an isolated pair of neutral Cd atoms, lowest electronic state found, spin-unrestricted by scalar-relativistic r2SCAN (remark: spin-contaminated, so the true ground state's may differ) -> net number of unpaired spins (0.6 Å apart) 0.00
AlMe3 adsorbed on Ge(100)-(2×1), with one OH and one H on each dimer, and every OH on the same side of the row, intact molecule, surface coverage 0.78 nm^-2 by RPA+rSE@PBEsol//r2SCAN+rVV10 (remark: not checked against measurements; counts from the monomer, though the vapour can be largely dimers; at best metastable, as a reacted form is lower in r2SCAN+rVV10) -> adsorption energy (negative if bound) -1.51 eV
hydrogen-covered silicon (001)-2×1 surface containing nonrebonded SB steps, reaction Si2H6(g) + H* → Si2H5* + H2(g) (exchange with a surface group; the molecule's Si atom gives one of its own H atoms to the leaving group, and takes the surface's) at a surface Si atom at a step's edge, 4.73 nm² supercell by r2SCAN+rVV10 (remark: not checked against measurements) -> adsorption energy before reaction (negative if bound) -0.31 eV, reaction energy (from the separated reactants to the separated products) -0.13 eV, reaction energy (from the separated reactants to the adsorbed products, before desorption) -0.15 eV, desorption energy of the gaseous product 0.02 eV
product complex (PC) for the silylation ZrF4(g) + SiH4(g) → Zr(SiH3)F3(g) + HF(g), singlet spin state by PBE0-D3(BJ)//ωB97X-D3(BJ) (remark: not checked against measurements) -> enthalpy at 298 K relative to the separated reactants 172.6 kJ/mol
Ni4Au2Si7 (C2/m), r2SCAN structure, axes b < c < a by r2SCAN with spin–orbit coupling -> mean Fermi velocity 8.30 ×10⁵ m/s
a free-standing (001) film of 5 cation layers cut from tetragonal (P42/nmc) ZrO2, indexed on a 3.6 × 3.6 × 5.2 Å cell, bare by one-shot HSE06 on r2SCAN+rVV10 orbitals and geometries (remark: not checked against measurements; the k-mesh can miss a band edge) -> ionisation energy (mean of both faces) 8.37 eV, electron affinity (mean of both faces) 3.24 eV, computed band gap (counting any surface states) 5.14 eV
reaction CO* → C* + O* on N-terminated ε-TaN(10-11) by r2SCAN+rVV10//rev-vdW-DF2 (remark: not checked against measurements) -> reaction energy (each species adsorbed separately) -1.44 eV
OH-covered a-InGaZnO4 with 6.9 OH nm⁻², reaction O-H* + MoO2Cl2 → O-MoO2Cl* + HCl (first ligand exchange), 1.16 nm² supercell by RPBE//r2SCAN+rVV10 (remark: r2SCAN+rVV10 missed its lab check on barriers; one patch of a glass that a learned potential made) -> activation barrier (from the adsorbed state) 0.71 eV, transition-state energy (relative to the separated reactants) 0.59 eV, reverse barrier (from the adsorbed products) 0.37 eV, overall barrier (largest rise from any state to a later one, desorption included) 0.71 eV
reaction AlF3(g) + SiH3N(CH3)2(g) → Al(N(CH3)2)F2(g) + SiH3F(g) (ligand exchange) by collision-limit rate theory on CCSD(T)//ωB97X-D3(BJ) (remark: not checked against measurements; no saddle was found, and the real rate may be far lower; the pair may be trapped as a complex) -> log10 of an upper bound on the rate constant in cm³ molecule⁻¹ s⁻¹ (100 °C, high-pressure limit) -10.2, log10 of an upper bound on the rate constant in cm³ molecule⁻¹ s⁻¹ (200 °C, high-pressure limit) -10.2, log10 of an upper bound on the rate constant in cm³ molecule⁻¹ s⁻¹ (300 °C, high-pressure limit) -10.1, log10 of an upper bound on the rate constant in cm³ molecule⁻¹ s⁻¹ (400 °C, high-pressure limit) -10.1
the reaction CH3CC* → CH3C* + C* on Ru(10-11) by RPBE//rev-vdW-DF2 (remark: not checked against measurements) -> reaction energy (each species adsorbed separately) -0.71 eV
amorphous In-Ga-Zn oxide (In:Ga:Zn = 1:4:1), Ga atom (neighbours O at 1.84, 1.86 and 1.86 Å; nearest metal Ga at 2.90 Å; 1.81 Å from the defect) with the most spin in its sphere at an O vacancy (charge +1; the missing O was bonded to 1 In and 2 Ga; nearest metals Ga at 1.5 Å, Ga at 1.8 Å, In at 2.2 Å, Ga at 3.4 Å and In at 3.4 Å) by HSE06 on r2SCAN geometries (remark: not checked against measurements; a learned potential made the glass; this method's Ga and In couplings were 30 to 70% too small in two measured radicals; the isotropic part lacks core polarization; this form is never the stable one in HSE06) -> isotropic ⁶⁹Ga hyperfine coupling 923 MHz, principal ⁶⁹Ga hyperfine value (smallest in size) 863 MHz, principal ⁶⁹Ga hyperfine value (middle in size) 869 MHz, principal ⁶⁹Ga hyperfine value (largest in size) 1036 MHz
cubic AsB (#216), P incorporated on the B sublattice (PB), 1 × 10²⁰ neutral defects per cubic centimeter by r2SCAN + T-matrix and Boltzmann transport (remark: this method missed its lab check; rough, as its electronic state depends on the k-points) -> mean phonon-defect scattering rate (1.5 THz) 11 ns⁻¹, mean phonon-defect scattering rate (2 THz) 220 ns⁻¹, mean phonon-defect scattering rate (3 THz) 150 ns⁻¹, mean phonon-defect scattering rate (4 THz) 77 ns⁻¹, mean phonon-defect scattering rate (6 THz) 68 ns⁻¹, mean phonon-defect scattering rate (8 THz) 65 ns⁻¹
amorphous HfO2 film surface with an areal OH density of 6.7/nm², reaction O-H* + HfCp(NMe2)3 → O-Hf(C5H5)(NMe2)2* + HNMe2 (HfCp(NMe2)3 = (cyclopentadienyl)tris(dimethylamido)hafnium) at a full inhibitor layer of trichloro(propyl)silane (bound by Si(nPr)Cl3 + H* → SiC3H7Cl2* + HCl; 2.5 per nm²), 1.19 nm² surface unit cell, gas-phase pressure of 10 Pa by transition-state theory on HSE06-D3(BJ)//r2SCAN+rVV10 (remark: not checked against measurements; a higher saddle may lie on the way; a spectator ligand has slipped on or left its metal; an unconfirmed saddle; one patch of a glass that a learned potential made; with estimated vibrations) -> Arrhenius activation energy of the reaction from the adsorbed state (250 °C) 2.88 eV, log10 of the rate constant of the reaction from the adsorbed state in s⁻¹ (250 °C) -19.7, log10 of the reverse rate constant in s⁻¹ (250 °C) 8.8, log10 of the reaction probability per collision (250 °C) -31.3
(NH2 + H)/AlN(10-10) at full coverage (one NH2 atop each surface Al, one H atop each surface N), band of the rock of NH2 bonded to Al (mixed with the wag of NH2 bonded to Al; bend of NH bonded to Al and Hf; the lower in wavenumber of 2 such; one mode per cell) at the reacting site after the step N-H* + Hf(NMe2)4 → N-Hf(NMe2)3* + HNMe2, 0.9 nm² surface cell by DFT (PBEsol) (remark: not checked against measurements; the product may have lower forms; less sure, as it couples to atoms that were held) -> infrared intensity (per cell, field normal to the surface) 0.2 km/mol
amorphous In-Ga oxide (In:Ga = 1:5), Ga atom (neighbours O at 1.87, 1.87 and 1.89 Å; nearest metal Ga at 3.19 Å; 1.9 Å from the defect) with the most spin in its sphere at an O vacancy (charge +1; the missing O was bonded to 1 In and 3 Ga; nearest metals Ga at 1.9 Å, Ga at 2.2 Å, Ga at 2.3 Å, In at 2.5 Å and Ga at 3.4 Å) by r2SCAN meta-GGA (remark: not checked against measurements; a learned potential made the glass; this method's Ga and In couplings were 30 to 70% too small in two measured radicals; the isotropic part lacks core polarization; this form is never the stable one in HSE06) -> isotropic ⁶⁹Ga hyperfine coupling 2196 MHz, principal ⁶⁹Ga hyperfine value (smallest in size) 2140 MHz, principal ⁶⁹Ga hyperfine value (middle in size) 2142 MHz, principal ⁶⁹Ga hyperfine value (largest in size) 2306 MHz
Ti(N(CH3)2)3Cp adsorbed on Si-terminated TiSi(210) (axes b < c < a) by rev-vdW-DF2 (remark: this method missed its lab check on binding energies) -> harmonic free energy of adsorption at 10 Pa (200 °C) 0.35 eV, harmonic free energy of adsorption at 10 Pa (300 °C) 0.66 eV, harmonic free energy of adsorption at 10 Pa (400 °C) 0.97 eV
BeO (#186), intrinsic I_1 fault on the (0001) plane, 3% compressive strain normal to the plane, including the work done against the constant normal stress by HSE06 on r2SCAN geometries (remark: not checked against measurements) -> fault energy 55.9 mJ/m²
α-cristobalite SiO2(101) surface with 4.9 single silanol groups per nm², O atom (in Cl2HHfO2; bonded to H, O and Hf) of the adsorbed product of the step O-HfCl3* + H2O2 → O-HfCl2(OOH)* + HCl (earlier: HfCl4 binds at O-H and loses Cl as HCl), at a coverage of 0.61/nm² by r2SCAN ΔSCF on r2SCAN+rVV10 geometries (remark: not checked against measurements; the product may have lower forms) -> initial-state part of the O 1s shift (relative to O bonded to H and O in gaseous H2O2) 1.93 eV
C54 TiSi2 (Fddd), with a the shortest axis and c the longest by r2SCAN + Boltzmann transport (remark: this method missed its lab check) -> electron mean free path at 295 K, as ρλ over the phonon-limited resistivity (along a) 10.6 nm, electron mean free path at 295 K, as ρλ over the phonon-limited resistivity (along b) 10.7 nm, electron mean free path at 295 K, as ρλ over the phonon-limited resistivity (along c) 12.0 nm, current-weighted electron mean free path at 295 K (along a) 11.5 nm, current-weighted electron mean free path at 295 K (along b) 12.1 nm, current-weighted electron mean free path at 295 K (along c) 13.5 nm
gas-phase electron–SiFBr2 collision process yielding the SiFBr⁺ fragment ion, a neutral Br atom and 2 free electrons by B2GP-PLYP-D3(BJ)//ωB97X-D3(BJ) (remark: not checked against measurements) -> thermochemical threshold energy at 0 K 11.84 eV
GeSi3 (#115), Hf incorporated on the Si sublattice (HfSi), ordered alloy, Wyckoff 2g, site coordination 2 Si + 2 Ge, d_avg = 2.38 Å by HSE06 hybrid DFT -> distance from the Hf atom to its nearest neighbour, Ge (charge 0) 2.61 Å, displacement of the Hf atom from the lattice site (charge 0) 0.02 Å
surface reaction CH3CCH* → CH3CC* + H* on the Al-terminated γ-TiAl(110) surface by r2SCAN+rVV10//rev-vdW-DF2 (remark: not checked against measurements; the slab's lower magnetic state isn't used) -> reaction energy (each species adsorbed separately) -0.36 eV
rutile GeO2 (#136), Ti incorporated on the Ge sublattice (TiGe) by DD-RSH-CAM (remark: a charge may not be stable; this method missed its lab check) -> highest stable charge 2 e
gas-phase reaction Cu(hfac)(PF3) → Cu(hfac) + PF3, hfac: hexafluoroacetylacetonato by r2SCAN-D4//PBE0-D3(BJ) (remark: this method missed its lab check) -> bond dissociation enthalpy at 298 K 175.2 kJ/mol